At the r2SCAN+rVV10 level, antipolar orthorhombic Pbca ZrO2 with cation fractions of 3.12% magnesium and 6.25% niobium (zero stress, one Zr29Nb2MgO64 special quasirandom structure (SQS)) shows an effective coordination number of Nb of 6.6, a mean bond length at Nb sites of 2.049 Å, an effective coordination number of Zr of 6.8, a mean bond length at Zr sites of 2.147 Å, an effective coordination number of Mg of 6.6 and a mean bond length at Mg sites of 2.181 Å.